Computed values

- InAlO3, two-dimensional structure: HSE06 (remark: doubtful) ionization energy 9.11 eV
- monoclinic YGa2AlN4 (space group Pm): PBE lowest optical phonon at the zone centre (negative if imaginary) 118.9 cm⁻¹
- TaPbSe2S2, sheet: r2SCAN density of states within about 0.2 eV of the Fermi level 0.427 states/eV per atom
- LaAs (space group P63/mmc), started as wurtzite: LDA (remark: doubtful: it includes the strain energy of another functional's geometry) energy relative to the rocksalt structure 294.3 meV/atom
- rock-salt ScS, +0.75% isotropic strain within the (110) plane: PET-OMAD-S (machine-learned potential) lowest optical phonon at the zone centre (negative if imaginary) 317.7 cm⁻¹
- trigonal PbMg2SSe2 (space group P-3m1): revPBE computed smallest direct gap 1.588 eV
- Hf2TiN3 (space group C2/m), -1% uniaxial strain along [001]: PBEsol density of states within about 0.4 eV of the Fermi level 0.337 states/eV per atom, energy relative to the unstrained cell 1.358 meV/atom, uniaxial stress, positive in tension -4.095 GPa
- BiGa2N3 (space group Imm2): MACE-MPA-0+D3(BJ) (machine-learned potential) lowest optical phonon at the zone centre (negative if imaginary) 84.50 cm⁻¹